{"compound": "monoclinic HfO2", "space_group": "P21/c", "system": "S on O's site next to a vacancy of O", "method": "PBE0", "remark": "S_O–v_O(+8) is lower with its parts further apart; S_O–v_O(+8) has rearranged away from the named sites; S_O–v_O(+8) may not be converged; the host may rearrange around S_O–v_O(+8); the host may rearrange around S_O(+6); S_O(+6) may not be converged; a level of S_O–v_O may be missing", "E_b (positive means attraction) for S_O (q = +6) + V_O (q = +2) -> (S_O–V_O) (q = +8) [eV]": -1.87}
{"compound": "β-gallium sesquioxide", "space_group": "C2/m, No. 12", "system": "titanium at the gallium position neighboring an oxygen vacancy", "method": "r²SCAN", "E_b (positive means attraction) for Ti_Ga (q = +1) + V_O (q = +2) -> (Ti_Ga–V_O) (q = +3) [eV]": -0.68, "E_b (positive means attraction) for Ti_Ga (q = +1) + V_O (q = 0) -> (Ti_Ga–V_O) (q = +1) [eV]": -0.38, "E_b (positive means attraction) for Ti_Ga (q = 0) + V_O (q = 0) -> (Ti_Ga–V_O) (q = 0) [eV]": -0.15}
{"compound": "quartz (silicon(IV) oxide)", "space_group": "P3₂21, No. 154", "system": "sulfur at the oxygen position neighboring interstitial potassium", "method": "HSE06", "remark": "S_O–K_i(+1) is lower with its parts further apart", "E_b (positive means attraction) for S_O (q = 0) + Kᵢ (q = +1) -> (S_O–Kᵢ) (q = +1) [eV]": 0.01}
{"compound": "monoclinic ZrO2", "space_group": "P21/c", "system": "Ga on Zr's site next to Y on Zr's site", "method": "HSE06", "remark": "the host may rearrange around Ga_Zr–Y_Zr(0); the host may rearrange around Ga_Zr(+1)", "E_b (positive means attraction) for Ga_Zr (q = +1) + Y_Zr (q = -1) -> (Ga_Zr–Y_Zr) (q = 0) [eV]": 1.66}